DFT (PBEsol) predicts that a neutral native Y interstitial in yttrium zirconium antimonide (Y<sub>5</sub>ZrSb<sub>6</sub>) in C2/m, no. 12 (36-atom supercell) has a density of states within about 0.4 eV of the Fermi energy of 0.421 states/eV per atom.
HSE06 hybrid DFT predicts that scandium cobalt indium germanide (Sc<sub>3</sub>CoIn<sub>3</sub>Ge<sub>2</sub>) in P31m, no. 157 has a density of states within about 0.4 eV of the Fermi energy of 0.288 states/eV per atom.
r²SCAN+D3(BJ)-ATM gives SrCa3Rh in R-3m a density of states within about 0.4 eV of the Fermi energy of 0.724 states/eV per atom.
r2SCAN meta-GGA gives Mn on the Sc site (site 1 of 3) in Sc-Ir-Zn compound Sc<sub>5</sub>IrZn<sub>4</sub> in P4/mmm, no. 123 (1 out of 20) an a-axis length of 3.280 angstrom, a unit cell dimension c of 16.60 angstrom, a ⟨d<sub>NN</sub>⟩ (dopant site, 8-fold coordination) of 2.716 angstrom and a relative change in volume per atom of -1.137 %.
HSE06+D3(BJ) predicts that a neutral Te-on-Sn antisite defect (site 2 of 2) in Pt1 S3 Sn1 Te1 in Cm, no. 8 (24-atom supercell) has a density of states within about 0.4 eV of the Fermi energy of 0.075 states/eV per atom.
HSE06 hybrid DFT predicts that a neutral Rh vacancy in Y2Rh3Si in P63/mmc (36-atom cell, from the pure elements) (remark: doubtful: it includes the strain energy of another functional's geometry) has a formation enthalpy of 2.9 eV.
PBEsol+DMFT gives the (100) surface of KNaNbOF5 in P4/nmm (6.0 Å film) a largest paramagnetic-state d-shell local moment at long times of 0.056 μB and a maximum equal-time d-shell moment of 1.266 μB.
r2SCAN meta-GGA predicts that the (010) surface plane of ytterbium platinum germanide (YbPtGe) in Pnma, no. 62 (8.7 Å thick film) has a work function of 3.9 eV.
DFT-LDA gives the (100) surface plane of lithium stannate in Cmc2<sub>1</sub>, no. 36 (15.1 Å thick film) an electron affinity χ of 4.3 eV.
rev-vdW-DF2 predicts that a (11-20)-cut slab of lead tin telluride (PbSnTe<sub>2</sub>) (~9 Å thick ({110} of the parent cubic lattice), outermost Te replaced by Se) has a valence band maximum below the vacuum level of 4.6 eV.
HSE06 hybrid DFT gives Pb on the In site in Mg-In-Ga compound MgIn<sub>2</sub>Ga<sub>9</sub> in P4/mmm, no. 123 (1 out of 8) a density of states within about 0.4 eV of the Fermi energy of 0.337 states/eV per atom.
DFT (PBEsol) gives a neutral H interstitial in Ba2CoSi2O7 in C2/c (24-atom cell) a total spin magnetic moment of the cell of 5 μB and a highest spin moment of any atom of 2.355 μB.
DFT (PBEsol) predicts that Hg on the In site in Mg-La-In compound Mg<sub>2</sub>La<sub>3</sub>In in C2/m, no. 12 (1 out of 4) has a ΔE<sub>sub</sub> of 0.0 eV.
HSE06 hybrid DFT predicts that the (010) surface plane of Rh-Pd compound RhPd<sub>5</sub> in Cmmm, no. 65 (5.8 Å thick film) has a density of states within about 0.2 eV of the Fermi energy of 0.943 states/eV per atom.
HSE06 hybrid DFT gives the (001) surface plane of Sr-Pd-In compound SrPd<sub>4</sub>In<sub>6</sub> in I-42m, no. 121 (10.0 Å thick film) a theoretical energy gap of 0.0 eV.
r2SCAN meta-GGA gives As substituting for Si (4-fold site) in Ca2Ir4ZnSi3 in P-4m2 (1 in 9) a density of states within about 0.4 eV of the Fermi energy of 0.343 states/eV per atom.
TM gives 3R-niobium diselenide a density of states within about 0.4 eV of the Fermi energy of 0.731 states/eV per atom.
r²SCAN0 gives Sn substituting for Bi in Ca2AlBiO6 in P21/c (1 in 4) a theoretical ε(lowest unoccupied) − ε(highest occupied) of 1.012 eV, a total spin magnetic moment of the cell of 1 μB and a highest spin moment of any atom of 0.251 μB.
HSE06 hybrid DFT gives the neutral Pd vacancy (site 3 of 4) in Y-Nb-Pd compound YNb<sub>2</sub>Pd<sub>9</sub> in I4/mmm, no. 139 (24 atoms per supercell, pure elements as reference) (remark: doubtful: it includes the strain energy of another functional's geometry) a formation enthalpy of 2.1 eV.
rVV10 gives a (10-10)-cut slab of Al1 O3 Si1 (roughly 8 angstroms thick, using the ordered phase's crystallographic axes, outermost oxygen atoms replaced by sulfur) a theoretical smallest valence-to-conduction band gap at the same k-point of 3.261 eV.
r²SCAN+SOC gives the (110) surface plane of Ti-Pd-Zn-Al compound TiPdZnAl in F-43m, no. 216 (4.4 Å thick film) a work function of 4.5 eV.
HSE06 hybrid DFT gives copper tin antimonide (Cu<sub>3</sub>SnSb) in P2<sub>1</sub>/m, no. 11 a density of states within about 0.4 eV of the Fermi energy of 0.306 states/eV per atom.
HSE06 hybrid DFT predicts that the Mg-Pd-Zn compound Mg<sub>4</sub>PdZn<sub>2</sub> in R-3m, no. 166 has a density of states within about 0.2 eV of the Fermi energy of 0.272 states/eV per atom.
mBEEF gives Hg on the Ag site in Mg-Pd-Ag compound Mg<sub>4</sub>PdAg<sub>2</sub> in R-3m, no. 166 (1 out of 8) (remark: doubtful: it includes the strain energy of another functional's geometry) a ΔE<sub>sub</sub> of -0.2 eV.